Calculated properties

Calculations on trigonal Ca3Fe2PbO9 (P-3m1) (in the unit cell of Ba3Fe2PbO9) with PBEsol+DMFT yield a largest lasting magnetic moment of any d shell in the paramagnetic regime of 3.815 Bohr magnetons and a maximum instantaneous local moment of a d shell of 3.969 Bohr magnetons. With PBEsol+DMFT, we obtain for CoTe (I-4m2) a largest lasting magnetic moment of any d shell in the paramagnetic regime of 0.650 Bohr magnetons, a maximum instantaneous local moment of a d shell of 1.611 Bohr magnetons and a m*/m_band of 1.940. Calculations on HfTiAg (I4mm) with PBEsol+DMFT yield a largest lasting magnetic moment of any d shell in the paramagnetic regime of 0.101 Bohr magnetons, a maximum instantaneous local moment of a d shell of 1.651 Bohr magnetons and a m*/m_band of 1.093. Calculations on FeCo5Pd (R3m) (-0.8% uniaxial strain along [11-20]) with PBEsol+DMFT yield a largest lasting magnetic moment of any d shell in the paramagnetic regime of 1.597 Bohr magnetons, a maximum instantaneous local moment of a d shell of 2.305 Bohr magnetons and a m*/m_band of 2.526. Calculations on trigonal SrMn2F6 (P-31m) with PBEsol+DMFT yield a largest lasting magnetic moment of any d shell in the paramagnetic regime of 4.916 Bohr magnetons and a maximum instantaneous local moment of a d shell of 4.925 Bohr magnetons. Calculations on tetragonal Sr3HfFe2O9 (P4/mmm) with PBEsol+DMFT yield a largest lasting magnetic moment of any d shell in the paramagnetic regime of 3.779 Bohr magnetons and a maximum instantaneous local moment of a d shell of 3.937 Bohr magnetons. With PBEsol+DMFT, we obtain for tetragonal BaCoS2 (P4/nmm) a largest lasting magnetic moment of any d shell in the paramagnetic regime of 1.318 Bohr magnetons, a maximum instantaneous local moment of a d shell of 1.797 Bohr magnetons and a m*/m_band of 3.146. With PBEsol+DMFT, we obtain for cubic LiTiIrSn (F-43m) a largest lasting magnetic moment of any d shell in the paramagnetic regime of 0.039 Bohr magnetons and a maximum instantaneous local moment of a d shell of 1.605 Bohr magnetons. With PBEsol+DMFT, we obtain for trigonal Fe6O (P-31m) a largest lasting magnetic moment of any d shell in the paramagnetic regime of 2.228 Bohr magnetons and a maximum instantaneous local moment of a d shell of 2.627 Bohr magnetons. Calculations on tetragonal Bi2RuNiO6 (P4/mmm) with PBEsol+DMFT yield a largest lasting magnetic moment of any d shell in the paramagnetic regime of 1.754 Bohr magnetons and a maximum instantaneous local moment of a d shell of 1.991 Bohr magnetons. Calculations on MnCl2 (Cmc21) with PBEsol+DMFT yield a largest lasting magnetic moment of any d shell in the paramagnetic regime of 4.875 Bohr magnetons and a maximum instantaneous local moment of a d shell of 4.888 Bohr magnetons. Calculations on triclinic C6H6Cl6FeO9Ru2 (P-1) (under 1.5 GPa) with PBEsol+DMFT yield a largest lasting magnetic moment of any d shell in the paramagnetic regime of 3.861 Bohr magnetons and a maximum instantaneous local moment of a d shell of 3.879 Bohr magnetons.